Calculations on a Cl atom (in C3H7Cl2Si; bonded to Si; accepting an H bond from O; one of 2 alike) of the adsorbed product of the step O-H* + Si(nPr)Cl3 → O-Si(nPr)Cl2* + HCl on SiO₂(101) (α-cristobalite, single SiOH: 4.9 nm⁻²) (surface coverage 0.61 nm⁻²) with r2SCAN ΔSCF on r2SCAN+rVV10 geometries (remark: its lab check passed, but had no case like this; the product may have lower forms) yield a core-level Cl 2p3/2 binding energy (from the vacuum level of the adsorbate-free surface, calibrated to one measured line) of 205.76 eV. With r2SCAN ΔSCF on r2SCAN+rVV10 geometries, we obtain for a Cl atom (bonded to Al; accepting an H bond from O; one of 3 alike) of intact adsorbed AlCl3 on hydroxylated MgO(111), with 13.1 bridging OH per nm² (coverage 1.09 per nm²) (remark: its lab check passed, but had no case like this) a core-level Cl 2p3/2 binding energy (from the vacuum level of the adsorbate-free surface, calibrated to one measured line) of 200.51 eV. Calculations on a Cl atom (bonded to Ta, and to Cu of the surface; one of 4 alike) of intact adsorbed TaCl5 on bare Cu(111) (coverage 1.14 per nm²) with RPBE ΔSCF on r2SCAN+rVV10 geometries (remark: its lab check passed, but had no case like this) yield a core-level Cl 2p3/2 binding energy (from the Fermi level, calibrated to one measured line) of 198.75 eV. With HSE06 ΔSCF on r2SCAN+rVV10 geometries, we obtain for a Cl atom (in Cl3Hf; bonded to Hf; accepting an H bond from N; one of 3 alike) of the adsorbed product of the step N-H* + HfCl4 → N-HfCl3* + HCl on AlN(10-10), with one NH2 on each top Al and one H on each top N (coverage 1.08 per nm²) (remark: its lab check passed, but had no case like this; the product may have lower forms) a core-level Cl 2p3/2 binding energy (from the vacuum level of the adsorbate-free surface, calibrated to one measured line) of 202.75 eV. Calculations on a Cl atom (in Cl4W; bonded to W, and to 2 Ru of the surface) of reacted WCl6 (split into Cl4W (on Al and Ru) and 2 × Cl (on Al and Ru)) on bare RuAl(110) (coverage 1.00 per nm²) with r2SCAN ΔSCF on r2SCAN+rVV10 geometries (remark: its lab check passed, but had no case like this; other products may be lower) yield a core-level Cl 2p3/2 binding energy (from the Fermi level, calibrated to one measured line) of 198.57 eV. With r2SCAN ΔSCF on r2SCAN+rVV10 geometries, we obtain for a Cl atom (in Cl2Mo; bonded to Mo, and to W of the surface; one of 2 alike) of reacted MoCl5 (split into Cl2Mo (on W) and 3 × Cl (on W)) on adsorbate-free W (110) facet (surface coverage 0.88 nm⁻²) (remark: its lab check passed, but had no case like this; other products may be lower) a core-level Cl 2p3/2 binding energy (from the Fermi level, calibrated to one measured line) of 198.93 eV. Calculations on a Cl atom (bonded to Si) of intact adsorbed SiH2Cl2 on bare a-InGaZnO₄ (surface coverage 0.86 nm⁻²) with r2SCAN ΔSCF on r2SCAN+rVV10 geometries (remark: its lab check passed, but had no case like this; one small patch, and a learned potential made the glass; at best metastable, as a reacted form is lower) yield a core-level Cl 2p3/2 binding energy (from the vacuum level of the adsorbate-free surface, calibrated to one measured line) of 206.74 eV. With r2SCAN ΔSCF on r2SCAN+rVV10 geometries, we obtain for a Cl atom (bonded to Ta; Cl-Ta 2.36 Å) of intact adsorbed TaCl5 on CoSi₂(111) without adsorbates, its outer trilayer consisting of one Co plane between two Si planes (surface coverage 0.91 nm⁻²) (remark: its lab check passed, but had no case like this; at best metastable, as a reacted form is lower; a charge-transfer final state, so the main line may lie higher) a core-level Cl 2p3/2 binding energy (from the Fermi level, calibrated to one measured line) of 197.72 eV. With RPBE ΔSCF on r2SCAN+rVV10 geometries, we obtain for a Cl atom (bonded to 3 Ru of the surface) of reacted SiH2Cl2 (split into ClHSi (on O and Ru), H (on Ru) and Cl (on Ru)) on Ru(0001)-(2×2) with 0.25 ML of O in hcp sites (surface coverage 0.99 nm⁻²) (remark: its lab check passed, but had no case like this; other products may be lower) a core-level Cl 2p3/2 binding energy (from the Fermi level, calibrated to one measured line) of 198.61 eV. With r2SCAN ΔSCF on r2SCAN+rVV10 geometries, we obtain for a Cl atom (bonded to Al of the surface) of reacted SiHCl3 (split into Cl2HSi (on Al and O) and Cl (on Al)) on pristine (0001) facet of α-phase Al₂O₃ (surface coverage 0.73 nm⁻²) (remark: its lab check passed, but had no case like this; other products may be lower) a core-level Cl 2p3/2 binding energy (from the vacuum level of the adsorbate-free surface, calibrated to one measured line) of 203.53 eV. With RPBE ΔSCF on r2SCAN+rVV10 geometries, we obtain for a Cl atom (bonded to 3 Mo of the surface) of the adsorbed product of the step SiCl4 → SiCl3* + Cl* on bare Mo(110) (coverage 0.89 per nm²) (remark: its lab check passed, but had no case like this; the product may have lower forms) a core-level Cl 2p3/2 binding energy (from the Fermi level, calibrated to one measured line) of 199.41 eV. Calculations on a Cl atom (bonded to 3 Ir of the surface) of reacted ClF3 (split into Cl (on Ir) and 3 × F (on Ir)) on (111) surface of iridium with 25% of its fcc hollows occupied by oxygen in a 2×2 superstructure (surface coverage 0.98 nm⁻²) with r2SCAN ΔSCF on r2SCAN+rVV10 geometries (remark: its lab check passed, but had no case like this; other products may be lower) yield a core-level Cl 2p3/2 binding energy (from the Fermi level, calibrated to one measured line) of 198.01 eV.